Calculated properties

Within r2SCAN, Ni3SnGe in Pmma is found to have an enthalpy of formation of -0.2 eV atom⁻¹.
orthorhombic BiLi₂O₆Ta in P222₁ was studied in r2SCAN+rVV10, where its enthalpy of formation equals -2.1 eV atom⁻¹.
Within HSE06, orthorhombic calcium metastannate in Pnma is found to have an enthalpy of formation of -2.3 eV atom⁻¹.
monoclinic Ag₂₄Pd₁₁Te in Cm was studied in r2SCAN, where its enthalpy of formation equals -0.1 eV atom⁻¹.
Within r2SCAN+rVV10, rhombohedral AlGa₂S₂Se₂ in R3̄m is found to have an enthalpy of formation of -0.9 eV atom⁻¹.
Within r2SCAN+rVV10, BaNd2PdO5 in P4/mbm is found to have an enthalpy of formation of -2.9 eV atom⁻¹.
orthorhombic F₈MnNi in Imm2 was studied in r2SCAN+rVV10, where its enthalpy of formation equals -2.1 eV atom⁻¹.
hexagonal B₄In₃K₂N₄Sn₂ in P6̄m2 was studied in r2SCAN, where its enthalpy of formation equals -0.8 eV atom⁻¹.
Within r2SCAN, monoclinic sodium hexafluoroscandate in P2₁/c is found to have an enthalpy of formation of -3.5 eV atom⁻¹.
Within r2SCAN, MnCo10B3 in Fm-3m is found to have an enthalpy of formation of -0.1 eV atom⁻¹.
Within r2SCAN, orthorhombic F₃GaNa₂O₄S in Pbcn is found to have an enthalpy of formation of -2.3 eV atom⁻¹.
Within r2SCAN, triclinic Al₂₂GaGdGe₆O₄₈ in P1 is found to have an enthalpy of formation of -2.9 eV atom⁻¹.
tetragonal CuSiTi in P4/nmm was studied in r2SCAN, where its enthalpy of formation equals -0.6 eV atom⁻¹.
Within r2SCAN, rhombohedral AgCaO₆SbSn in R3̄ is found to have an enthalpy of formation of -1.8 eV atom⁻¹.
Ag2ScInS4 in P2/m was studied in r2SCAN+rVV10, where its enthalpy of formation equals -0.9 eV atom⁻¹.
Within r2SCAN, In2VO4(PO4) in Amm2 is found to have an enthalpy of formation of -2.3 eV atom⁻¹.
cubic Hg₂MgPd in Fm3̄m was studied in r2SCAN, where its enthalpy of formation equals -0.2 eV atom⁻¹.
Within LDA, monoclinic AlAu in P2₁/m is found to have an enthalpy of formation of -0.4 eV atom⁻¹. As measured, AlAu (phase not stated) has a formation enthalpy of -18.5 kcal/mol (298 K).
orthorhombic GaLi₄MgPd₄ in Cmmm was studied in r2SCAN, where its enthalpy of formation equals -0.5 eV atom⁻¹.
Within r2SCAN+rVV10, trigonal Mg₃Te₄Tl₂ in P3̄m1 is found to have an enthalpy of formation of -0.8 eV atom⁻¹.
orthorhombic FeMn₂Sn₃ in Cmmm was studied in r2SCAN, where its enthalpy of formation equals 0.0 eV atom⁻¹.
tetragonal AcLaN₁₂Y₁₀ in P4mm was studied in r2SCAN, where its enthalpy of formation equals -1.8 eV atom⁻¹.
Within HSEsol, monoclinic AgAl₁₆Pb₇S₁₆Se₁₆ in P2 is found to have an enthalpy of formation of -0.9 eV atom⁻¹.
hexagonal Mg₂N₂Ti₃ in P6₃/mmc was studied in r2SCAN, where its enthalpy of formation equals -1.1 eV atom⁻¹.